1. potassium tritelluride (K2Te3) (Pnma, orthorhombic), small electron polaron: r2SCAN+rVV10 (remark: no self-trapped carrier was found) E_trap 0.00 eV
2. SnGa4S7 (Pc, monoclinic), small electron polaron: r2SCAN E_trap 0.05 eV, trap level below the conduction band edge 1.19 eV, lattice deformation energy 1.14 eV
3. C2H9BKN (P2_1/c, monoclinic), small electron polaron: r2SCAN+rVV10 (remark: no self-trapped carrier was found) E_trap 0.00 eV
4. In4Sn3O12 (P1), self-trapped electron: r2SCAN (remark: no self-trapped carrier was found) E_trap 0.00 eV
5. BaMg5As4 (P-3m1), self-trapped electron: r2SCAN (remark: no self-trapped carrier was found) E_trap 0.00 eV
6. GaMg2AgS4 (I-42m, tetragonal), small electron polaron: r2SCAN (remark: no self-trapped carrier was found) E_trap 0.00 eV
7. AlTlGeS3 (P2_1/m, monoclinic), small electron polaron: r2SCAN (remark: no self-trapped carrier was found) E_trap 0.00 eV
8. α-Zr(HPO4)2·H2O, small electron polaron: r2SCAN+rVV10 (remark: The perfect crystal gains by a distortion that a defect or a carrier set off in another calculation, so it is probably unstable at 0 K, and these numbers are for the undistorted form) E_trap 1.11 eV, trap level below the conduction band edge 2.42 eV, lattice deformation energy 1.28 eV, hopping energy barrier E_hop 0.27 eV
9. tin sesquioxide (Sn2O3) (R-3, rhombohedral), small electron polaron: r2SCAN+rVV10 E_trap 0.11 eV, trap level below the conduction band edge 0.91 eV, lattice deformation energy 0.80 eV
10. Rb2Hg3S4 (Ibam), self-trapped electron: r2SCAN+rVV10 E_trap 0.01 eV, trap level below the conduction band edge 1.25 eV, lattice deformation energy 1.24 eV
11. zinc pyroarsenate (Zn2As2O7) (C2/c, monoclinic), self-localized hole: r2SCAN E_trap 0.50 eV, energy level above the valence band maximum 2.01 eV, lattice deformation energy 1.51 eV
12. SiSe2 (I-42d), self-trapped electron: r2SCAN+rVV10 E_trap 0.12 eV, trap level below the conduction band edge 1.06 eV, lattice deformation energy 0.94 eV, hopping energy barrier E_hop 0.12 eV
13. Ba5Bi2O10 (Cc), self-trapped hole: r2SCAN E_trap 0.76 eV, energy level above the valence band maximum 1.49 eV, lattice deformation energy 0.73 eV
14. rutile hafnium oxide (P4_2/mnm, tetragonal), self-localized hole: r2SCAN E_trap 0.31 eV, energy level above the valence band maximum 1.48 eV, lattice deformation energy 1.17 eV, hopping energy barrier E_hop 0.18 eV
15. Nd10S19 (P4_2/n, tetragonal), self-localized hole: r2SCAN E_trap 0.13 eV, energy level above the valence band maximum 0.59 eV, lattice deformation energy 0.46 eV
16. chalcopyrite In0.5Ga0.5As, self-localized hole: r2SCAN+rVV10 (remark: no self-trapped carrier was found) E_trap 0.00 eV
17. HfAgCsTe3 (P2_1/m, monoclinic), self-localized hole: r2SCAN+rVV10 (remark: no self-trapped carrier was found) E_trap 0.00 eV
18. TaLi7O6 (R3, rhombohedral), self-localized hole: r2SCAN E_trap 0.92 eV, energy level above the valence band maximum 2.44 eV, lattice deformation energy 1.52 eV, hopping energy barrier E_hop 0.43 eV
19. Ti2Ba3O7 (Fmm2, orthorhombic), small electron polaron: r2SCAN E_trap 0.24 eV, trap level below the conduction band edge 0.99 eV, lattice deformation energy 0.75 eV
20. GaLiK2F6 (Fm-3m, cubic), self-localized hole: r2SCAN E_trap 1.59 eV, energy level above the valence band maximum 4.34 eV, lattice deformation energy 2.75 eV
21. GaCdSbSe (R3m, rhombohedral), self-localized hole: r2SCAN+rVV10 (remark: no self-trapped carrier was found) E_trap 0.00 eV
22. Ag2Al2Te3Se (C2), self-trapped electron: r2SCAN+rVV10 (remark: no self-trapped carrier was found) E_trap 0.00 eV
23. CuY3SiS7 (P6_3, hexagonal), small electron polaron: r2SCAN (remark: no self-trapped carrier was found) E_trap 0.00 eV
24. CuMgVO4 (Cmcm), self-trapped hole: r2SCAN E_trap 0.19 eV, energy level above the valence band maximum 0.49 eV, lattice deformation energy 0.30 eV
25. ZnCaBaP2 (Cmc2_1, orthorhombic), small electron polaron: r2SCAN+rVV10 (remark: no self-trapped carrier was found) E_trap 0.00 eV
26. Bi2(SeO3)3 (P21/c), self-trapped electron: r2SCAN E_trap 1.30 eV, trap level below the conduction band edge 3.30 eV, lattice deformation energy 2.00 eV, hopping energy barrier E_hop 0.92 eV
27. BaAl2Sb2O7 (R32), self-trapped electron: r2SCAN E_trap 0.35 eV, trap level below the conduction band edge 1.20 eV, lattice deformation energy 0.85 eV
28. calcium hydroxychloride (Ca(OH)Cl) (P6_3mc, hexagonal), small electron polaron: r2SCAN E_trap 0.22 eV, trap level below the conduction band edge 1.65 eV, lattice deformation energy 1.43 eV
29. MoTmO4F (C2/m, monoclinic), self-localized hole: r2SCAN E_trap 0.87 eV, energy level above the valence band maximum 3.14 eV, lattice deformation energy 2.27 eV
30. PbCl2-type calcium fluoride, small electron polaron: r2SCAN E_trap 0.62 eV, trap level below the conduction band edge 2.45 eV, lattice deformation energy 1.83 eV, hopping energy barrier E_hop 0.10 eV
31. Gd2S3-type yttrium oxide, self-localized hole: r2SCAN E_trap 0.57 eV, energy level above the valence band maximum 1.88 eV, lattice deformation energy 1.31 eV
32. tetradymite-type Bi2Te2Se (R-3m), self-trapped hole: r2SCAN+rVV10 (remark: no self-trapped carrier was found) E_trap 0.00 eV